First-principles data

With r2SCAN+rVV10, we obtain for CO2 adsorbate on the clean (110) surface of tantalum (molecularly adsorbed at 0.81 per nm²) (remark: at best metastable, as a reacted form is lower in r2SCAN+rVV10) a closest bonding distance of adsorbate O to surface Ta of 2.12 angstrom, a closest bonding distance of adsorbate C to surface Ta of 2.14 angstrom and a largest C-O bond length change, adsorbed minus free molecule of 0.266 angstrom.